crystal & system & functional & remark & result \\
\hline
adsorbate-free Mo(110) paired with hydroxylated monoclinic-phase ZrO2(-111) bearing 4.5 bridging OH per square nanometre & initial uptake of MoO2Br2 with no inhibitor, precursor partial pressure 10 Pa & transition-state theory on rev-vdW-DF2//r²SCAN+rVV10 (no better than guessing on published processes) & this method missed its lab check on sticking probabilities; first steps on ideal surfaces, not a film's selectivity; this approach missed its lab check on selectivity; uptake on Mo(110) may be too high; uptake on ZrO2 may be too high & log10 of the uptake rate on Mo(110) over that on ZrO2 (250 °C) 0.0; log10 of the uptake rate on Mo(110) over that on ZrO2 (400 °C) 0.0; log10 of the uptake rate on Mo(110) over that on ZrO2 (550 °C) 0.0 \\
free-standing wurtzite (P6_3mc) ZnO(11-20) slab with 10 cation layers & surface loading of 3 HF for every 29 Å² of each face & PBEsol on r²SCAN+rVV10 geometries & not checked against measurements & surface energy (mean of both faces, relative to the crystal and free HF at 0 K) -1.08 J/m2; energy relative to the bulk wurtzite (P63mc) phase and free HF at 0 K -195.9 meV per cation; energy change from the bare film (per HF taken up, negative if favorable) -1.287 eV \\